{"formula": "Ni4 Sc1 Zn1", "sg": "F-43m", "case": "neutral Ni vacancy defect (Vac_Ni), 24-atom cell", "xc": "HSE12", "density of states within about 0.4 eV of the Fermi level [states/eV per atom]": 0.382}
{"formula": "iridium monosilicide", "sg": "P21/c", "xc": "r²SCAN+rVV10", "remark": "doubtful: it includes the strain energy of another functional's geometry", "energy of formation [eV/atom]": -0.7, "measured": "IrSi (Pnma): formation enthalpy = -133.89 kJ/mol"}
{"formula": "Fe1 Ni3(11-20) slab", "sg": "R-3m", "case": "4.9 Å film", "xc": "HSE", "remark": "doubtful: the run may have ended in a false, metastable or unconverged electronic or spin state", "net moment [μB/atom]": 1.5}
{"formula": "Au1 Ga2 La3", "sg": "P4/mmm", "xc": "r²SCAN-L", "remark": "doubtful: it includes the strain energy of another functional's geometry", "energy of formation [eV/atom]": -0.7}
{"formula": "RbK2NbO4", "sg": "I-42m", "xc": "GGA-PBEsol", "mean electron mass [m_e]": 0.60}
{"formula": "Cd1 Pb3 S2 Se2", "sg": "R-3m", "xc": "GGA-PBEsol", "theoretical smallest direct gap [eV]": 0.493}
{"formula": "Ca1 Cl1 O1", "case": "neutral O vacancy defect (Vac_O) in a sheet, 24-atom cell", "xc": "GGA-PBEsol", "ionization energy [eV]": 7.4}
{"formula": "thortveitite-type scandium pyrogermanate", "case": "Sc-site Ag (Ag_Sc), 25% Ag", "xc": "GGA-PBEsol", "theoretical widest gap near the Fermi level [eV]": 2.500, "theoretical gap between filled and empty levels [eV]": 0.217}
{"formula": "Ni5 Pd2 Pt2(100) slab", "sg": "C2/m", "case": "5.2 Å film", "xc": "HSE", "remark": "doubtful", "work function [eV]": 4.3}
{"formula": "Cu1 Ru4 Ta3", "sg": "Pmmm", "case": "neutral Cu vacancy defect (Vac_Cu), 32-atom cell", "xc": "r²SCAN", "mean outward shift of the defect site's first shell of neighbours [Å]": -0.011, "largest shift of a host atom [Å]": 0.020}
{"formula": "Ge1 Hf2 Nb3 Si2 V1", "sg": "Amm2", "xc": "GGA-PBEsol", "density of states within about 0.4 eV of the Fermi level [states/eV per atom]": 0.661, "energy of mixing from Nb3Hf3GeSi2 and Nb3V3GeSi2 in the P-62m structure [meV/atom]": 10.69}
{"formula": "Ag2V3S6Se", "sg": "P-62m", "xc": "r²SCAN+rVV10", "volume [Å³/atom]": 17}
{"formula": "Al2 In3 N2 P3(100) slab", "sg": "Imm2", "case": "3.8 Å film", "xc": "r²SCAN+D3(BJ)", "electron affinity [eV]": 4.1}
{"formula": "Ag3 Co2 Cu1 Sn2", "sg": "R-3m", "xc": "HSE", "density of states within about 0.4 eV of the Fermi level [states/eV per atom]": 0.254}
{"formula": "Sc3Ir2Cu", "sg": "P4/mmm", "case": "(110) surface, 6.7 Å film", "xc": "BEEF-vdW", "work function [eV]": 4.0}
{"formula": "Mg2YNi", "sg": "Cmcm", "case": "(110) surface, 11.1 Å film", "xc": "GGA-PBEsol", "surface energy [J/m2]": 1.2}
{"formula": "Pt2 S1 Se7 Ti2", "sg": "P3m1", "case": "neutral S on the Se site (S_Se) (site 2 of 7), 36-atom cell", "xc": "r²SCAN+D3(BJ)", "density of states within about 0.4 eV of the Fermi level [states/eV per atom]": 0.315}
{"formula": "α-tungsten diphosphide", "xc": "AM05", "density of states within about 0.4 eV of the Fermi level [states/eV per atom]": 0.320}
{"formula": "Cs3 Li4 O8 Rb1 Si2", "sg": "P1", "xc": "GGA-PBEsol", "mean electron mass [m_e]": 0.44}
{"formula": "Al5 Co2 Ir1 Ni2(110) slab", "sg": "P4mm", "case": "4.1 Å film", "xc": "r²SCAN", "surface energy [J/m2]": 2.1}
{"formula": "Au1 In1 Zr1(11-20) slab", "sg": "P63mc", "case": "6.9 Å film", "xc": "TM", "remark": "doubtful: it includes the strain energy of another functional's geometry", "surface energy [J/m2]": 1.8}
{"formula": "Sc4TaS2", "sg": "Cmcm", "xc": "PET-MAD-S 1.6 (machine-learned potential)", "shear modulus (Hill average) [GPa]": 47.77, "Young's modulus (Hill average) [GPa]": 120.0, "highest zone-centre vibration of the computed cell [cm⁻¹]": 350.9, "Poisson's ratio (Hill average)": 0.256, "longitudinal speed of sound in a polycrystal [km/s]": 5.405, "transverse speed of sound in a polycrystal [km/s]": 3.096}
{"formula": "O9 Te4", "sg": "R-3", "xc": "r²SCAN", "remark": "doubtful: it includes the strain energy of another functional's geometry", "energy of formation [eV/atom]": -1.0}
{"formula": "Pt1 S3 Sn1 Te1", "sg": "Cm", "case": "Te-site Bi (Bi_Te) (site 1 of 2), 1 in 4", "xc": "SOGGA11", "density of states within about 0.4 eV of the Fermi level [states/eV per atom]": 0.197}